DFT results

| Compound | Case | Theory | Remark | Segregation energy relative to a substitutional site in bulk Ru (negative = favorable segregation) [eV] |
|---|---|---|---|---|
| chromium impurity at the (112̄3)[11̄00] symmetric tilt boundary in hexagonal close-packed ruthenium | substituting for Ru 1.7 Å from the boundary plane, one solute atom per 0.83 nm² | DFT (r2SCAN) | this method missed its lab check | -0.24 |